Formula	Space group	Case	Theory	Remark	Result
tetragonal SrHfO3	I4/mcm	(112) facet	r2SCAN+rVV10	-	E_surf 1.72 J/m^2
tetragonal MgPt5As	P4/mmm	(001) facet	the study of adsorption in the RPA (on RPBE's orbitals and structures)	-	RPA site energy difference for adsorbed H (atop minus most favorable other site) 0.50 eV
chalcopyrite CuInS2	-	-	HSE	-	net magnetization 0.00 μB/atom
monoclinic Cu2ZnSiTeSe3	Cm	-	r²SCAN	-	bulk modulus K 67 GPa
triclinic VS3	P-1	spin-restricted	r2SCAN+rVV10	-	ρ_calc 3.51 g/cc; cohesive energy E_c 4.28 eV atom⁻¹
TlTaWO6	Ima2	neutral W vacancy	r2SCAN+rVV10	-	net magnetic moment of the vacancy supercell relative to the pristine supercell 0.00 μ_B
orthorhombic PrTcAl	Imma	-	r²SCAN	-	bulk modulus K 111 GPa
tetragonal HfFe4Al8	I4/mmm	-	r²SCAN	-	bulk modulus K 132 GPa
orthorhombic Hf2ZrGaN	Cmcm	-	r²SCAN	-	atomic volume 16.6 Å³/atom
hexagonal LiAl5	P6/mmm	-	r2SCAN+rVV10	-	net magnetization 0.00 μB/atom
monoclinic Pt5Si2	C2/c	-	r²SCAN	-	net magnetization 0.00 μB/atom
orthorhombic La2ZnO4	Pnma	O_i	r²SCAN	-	single-atom oxygen binding energy in the host -0.02 eV; volume occupied by a single inserted O atom -1.5 Å³; change in total cell magnetisation on addition of one oxygen atom 0.00 μ_B
Zn7Rh(O2)8	P-1	-	r²SCAN	-	ρ_calc 5.79 g/cc; formation energy ΔE_cp relative to the most competing phases 293 meV atom⁻¹; cohesive energy E_c 3.34 eV atom⁻¹
orthorhombic Y2IrSi	Amm2	(001) facet	RPBE	-	energy of oxygen adsorption with the revised Perdew–Burke–Ernzerhof (RPBE) functional -1.928 eV
monoclinic NbS3	P21/m	-	r2SCAN+D4	-	shear modulus 25 GPa; E 60 GPa
double perovskite Sr2SmBiO6	-	(001) facet	r²SCAN	from the mean of two faces 1.1 eV apart; about 1.2 eV more on a face of like energy; 4f levels left out	semilocal electron affinity χ = E_vac − E_C 2.42 eV; semi-local DFT ionization potential (IP) 5.22 eV
orthorhombic MnFeGaO4	Imma	-	r2SCAN+U	-	largest atomic magnetic moment 4.14 μ_B; energetic preference for ferromagnetism over the lowest-lying alternative ordering -49 meV per magnetic atom
monoclinic Ba2GaGeP	P21/m	-	r²SCAN	-	atomic volume 32.7 Å³/atom
O1-NiO2	-	Cu_Ni	the study of a defect (r2SCAN+rVV10, against HSE06's band edges)	-	formation energy of the defect with the Fermi level at mid-gap, under growth conditions that favour it 1.20 eV
orthorhombic Rb2SnO2S	Cmcm	-	HSE	-	calculated minimum direct band gap 3.47 eV
orthorhombic HoMnAl	Imma	-	r²SCAN	-	bulk modulus K 72 GPa
monoclinic Cd2Si2AsP3	C2	-	r2SCAN+rVV10	-	ρ_calc 4.30 g/cc; formation energy ΔE_cp relative to the most competing phases 3 meV atom⁻¹; cohesive energy E_c 3.50 eV atom⁻¹
orthorhombic Y2Zn3Ge	Pmc21	(011) facet	r²SCAN	-	r2SCAN energy change on adsorption of N2 without dissociation -0.47 eV
BaLa3Se4	P63/mmc	(10-13) surface	r2SCAN+rVV10	-	E_surf 0.88 J/m^2
rhombohedral Sr3GeS4	R3m	-	r2SCAN+rVV10	-	heat of formation -1.94 eV atom⁻¹
monoclinic BaSb2O4	C2/m	(100) facet	HSE06, as a correction to r2SCAN+rVV10	-	HSE06 E_vac − E_VBM at the most stable surface 5.98 eV; E_vac − E_C (HSE06) 1.85 eV
orthorhombic CuMgInTe3	C2221	(310) facet, against: Si	HSE06, as a correction to r2SCAN+rVV10	-	HSE06 depth of the valence band maximum below the vacuum level 5.44 eV; E_vac − E_C (HSE06) 3.94 eV
monoclinic YFeSi2	P21/m	-	r²SCAN	-	heat of formation -0.63 eV atom⁻¹
triclinic Ir7VN16	P1	-	r²SCAN	-	atomic volume 9.1 Å³/atom
monoclinic Ca7CuV8O16	C2/m	-	r2SCAN+U	-	heat of formation -2.56 eV atom⁻¹
orthorhombic CsTb2Ag3Se5	Cmcm	-	r2SCAN+rVV10	4f moments left out	net magnetization 0.00 μB/atom
cementite-type Co3C	-	dilute Mn dopant	r²SCAN	-	dissolution energy of manganese -0.67 eV; E_sol(Mn) at the solubility limit -0.22 eV; Mn-induced volume change per dopant atom 2.3 Å³